{"compound": "Mg2HgZnS4", "space_group": "I-42m", "system": "temperature: 300", "method": "Boltzmann equation in the hybrid HSE06", "average κ_L at 300 K (HSE06, BTE) [W/(m·K)]": 4.93, "κ_L along the lowest-κ direction at 300 K (HSE06, BTE) [W/(m·K)]": 3.70, "κ_L,max/κ_L,min at 300 K (HSE06, BTE)": 1.50, "average phonon linewidth-to-frequency ratio at 300 K from the Boltzmann transport equation with HSE06 [%]": 1.80, "coherence (tunnelling) conductivity normalised to total κ_L at 300 K (HSE06 + BTE) [%]": 3.00}
{"compound": "GaMg₂AgS₄", "space_group": "I4̄2m", "system": "temperature: 300", "method": "Boltzmann equation in the hybrid HSE06", "average κ_L at 300 K (HSE06, BTE) [W/(m·K)]": 3.66, "κ_L along the lowest-κ direction at 300 K (HSE06, BTE) [W/(m·K)]": 3.39, "κ_L,max/κ_L,min at 300 K (HSE06, BTE)": 1.12, "average phonon linewidth-to-frequency ratio at 300 K from the Boltzmann transport equation with HSE06 [%]": 2.00}
{"compound": "pyrochlore lanthanum stannate", "system": "temperature: 300", "method": "Boltzmann equation in the hybrid HSE06", "average κ_L at 300 K (HSE06, BTE) [W/(m·K)]": 6.45, "κ_L along the lowest-κ direction at 300 K (HSE06, BTE) [W/(m·K)]": 6.45, "κ_L,max/κ_L,min at 300 K (HSE06, BTE)": 1.00, "average phonon linewidth-to-frequency ratio at 300 K from the Boltzmann transport equation with HSE06 [%]": 2.33, "coherence (tunnelling) conductivity normalised to total κ_L at 300 K (HSE06 + BTE) [%]": 6.99}
{"compound": "ZrSr₂O₄", "space_group": "P4₂/ncm", "system": "temperature: 300", "method": "Boltzmann equation in the hybrid HSE06", "average κ_L at 300 K (HSE06, BTE) [W/(m·K)]": 1.84, "κ_L along the lowest-κ direction at 300 K (HSE06, BTE) [W/(m·K)]": 1.15, "κ_L,max/κ_L,min at 300 K (HSE06, BTE)": 1.90, "average phonon linewidth-to-frequency ratio at 300 K from the Boltzmann transport equation with HSE06 [%]": 6.34, "coherence (tunnelling) conductivity normalised to total κ_L at 300 K (HSE06 + BTE) [%]": 35.52}
{"compound": "ZnAlSbTe", "space_group": "Pmn21", "system": "temperature: 300, grain: 20", "method": "Boltzmann equation in the hybrid HSE06", "average κ_L at 300 K (HSE06, BTE) [W/(m·K)]": 13.77, "κ_L along the lowest-κ direction at 300 K (HSE06, BTE) [W/(m·K)]": 13.32, "κ_L,max/κ_L,min at 300 K (HSE06, BTE)": 1.09, "average phonon linewidth-to-frequency ratio at 300 K from the Boltzmann transport equation with HSE06 [%]": 0.71, "coherence (tunnelling) conductivity normalised to total κ_L at 300 K (HSE06 + BTE) [%]": 0.32, "HSE06 mean lattice thermal conductivity κ_lat at 300 K including boundary scattering in 20 nm grains [W/(m·K)]": 2.54}
{"compound": "Sr₂TeBr₂", "space_group": "P3̄m1", "system": "temperature: 300", "method": "Boltzmann equation in the hybrid HSE06", "remark": "relaxed again to a c axis 18% longer than its try's", "average κ_L at 300 K (HSE06, BTE) [W/(m·K)]": 2.18, "κ_L along the lowest-κ direction at 300 K (HSE06, BTE) [W/(m·K)]": 0.36, "κ_L,max/κ_L,min at 300 K (HSE06, BTE)": 8.52, "average phonon linewidth-to-frequency ratio at 300 K from the Boltzmann transport equation with HSE06 [%]": 1.76}
{"compound": "spinel cobalt chromite", "system": "temperature: 300", "method": "Boltzmann equation in the hybrid HSE06", "remark": "without scattering by spins", "average κ_L at 300 K (HSE06, BTE) [W/(m·K)]": 54.60, "κ_L along the lowest-κ direction at 300 K (HSE06, BTE) [W/(m·K)]": 54.60, "κ_L,max/κ_L,min at 300 K (HSE06, BTE)": 1.00}
{"compound": "hübnerite (manganese(II) tungstate)", "system": "temperature: 300", "method": "Boltzmann equation in the hybrid HSE06", "remark": "without scattering by spins", "average κ_L at 300 K (HSE06, BTE) [W/(m·K)]": 4.40, "κ_L along the lowest-κ direction at 300 K (HSE06, BTE) [W/(m·K)]": 2.71, "κ_L,max/κ_L,min at 300 K (HSE06, BTE)": 2.37}
{"compound": "Ag2CdGeTe2Se2", "space_group": "C2", "system": "temperature: 300", "method": "Boltzmann equation in the hybrid HSE06", "average κ_L at 300 K (HSE06, BTE) [W/(m·K)]": 0.92, "κ_L along the lowest-κ direction at 300 K (HSE06, BTE) [W/(m·K)]": 0.80, "κ_L,max/κ_L,min at 300 K (HSE06, BTE)": 1.26, "average phonon linewidth-to-frequency ratio at 300 K from the Boltzmann transport equation with HSE06 [%]": 5.99, "coherence (tunnelling) conductivity normalised to total κ_L at 300 K (HSE06 + BTE) [%]": 10.45}
{"compound": "defect chalcopyrite zinc gallium telluride", "system": "temperature: 300", "method": "Boltzmann equation in the hybrid HSE06", "average κ_L at 300 K (HSE06, BTE) [W/(m·K)]": 5.25, "κ_L along the lowest-κ direction at 300 K (HSE06, BTE) [W/(m·K)]": 4.88, "κ_L,max/κ_L,min at 300 K (HSE06, BTE)": 1.23, "average phonon linewidth-to-frequency ratio at 300 K from the Boltzmann transport equation with HSE06 [%]": 0.84, "coherence (tunnelling) conductivity normalised to total κ_L at 300 K (HSE06 + BTE) [%]": 0.77}
{"compound": "CuGeAsS", "space_group": "Pmn2₁", "system": "temperature: 300", "method": "Boltzmann equation in the hybrid HSE06", "average κ_L at 300 K (HSE06, BTE) [W/(m·K)]": 8.46, "κ_L along the lowest-κ direction at 300 K (HSE06, BTE) [W/(m·K)]": 7.47, "κ_L,max/κ_L,min at 300 K (HSE06, BTE)": 1.30, "HSE06 average phonon linewidth-to-frequency ratio at 300 K [%]": 2.0, "coherence (tunnelling) conductivity normalised to total κ_L at 300 K (HSE06 + BTE) [%]": 1.32}
{"compound": "CdHgTe₂", "space_group": "P4̄m2", "system": "temperature: 300", "method": "Boltzmann equation in the hybrid HSE06", "average κ_L at 300 K (HSE06, BTE) [W/(m·K)]": 1.64, "κ_L along the lowest-κ direction at 300 K (HSE06, BTE) [W/(m·K)]": 1.47, "κ_L,max/κ_L,min at 300 K (HSE06, BTE)": 1.17, "average phonon linewidth-to-frequency ratio at 300 K from the Boltzmann transport equation with HSE06 [%]": 4.90}